Computed values

At the LAK on r2SCAN geometries level, a Zn atom (bonded to 4 O; 3.59 Å from the defect) at interstitial H (charge -1; as a hydroxyl; nearest metals In at 2.4 Å, Ga at 2.5 Å, In at 2.5 Å, In at 2.6 Å and Zn at 2.7 Å) in non-crystalline In–Ga–Zn oxide with [In]:[Ga]:[Zn] = 4:1:1 (remark: such values missed their lab check; a learned potential made the glass; it may ionize in a larger cell; metals trap two of the electrons, and in HSE06 such forms are almost never as stable as charge +1; includes a lasting rearrangement of the glass) shows a zinc-67 quadrupolar coupling C_Q of 8.4 MHz.
According to HSE06 ΔSCF on r2SCAN+rVV10 geometries, an O atom (bonded to H and C, and to Ga of the surface) of intact adsorbed iPrOH on clean GaAs(110) slab (coverage 0.74 × 10¹⁴ cm⁻²) (remark: its lab check passed, but had no case like this) has an O 1s binding energy (referenced to the vacuum level of the adsorbate-free surface, calibrated to one measured line) of 538.23 eV.
According to HSE06 on r2SCAN geometries, an O atom (bonded to 3 In and 1 Zn; 2.43 Å from the defect) at an O vacancy holding two H (charge +2; as one H on metal and a hydroxyl; the missing O was bonded to 3 In; nearest metals In at 2.0 Å, In at 2.3 Å, In at 2.7 Å, Zn at 2.8 Å and In at 3.5 Å) in amorphous In-Zn oxide (In:Zn = 5:1) (remark: such values missed their lab check; a learned potential made the glass) has a ¹⁷O NMR quadrupolar coupling parameter C_Q of 2.78 MHz.
At the DFT (r2SCAN) level, a complex of Ga incorporated on the Mg sublattice and F incorporated on the O sublattice (GaMg–FO) in rocksalt magnesia (lowest-energy structure taken separately for each charge) (remark: not checked against measurements) shows a defect relaxation volume for q = 0 of 12.1 Å^3, a dE_f/dε for biaxial strain in the (001) plane, tension positive, q = 0 of -174 meV/% and a strain coefficient of the formation energy for uniaxial stress along [110], tension positive, charge state q = 0 of -83 meV/%.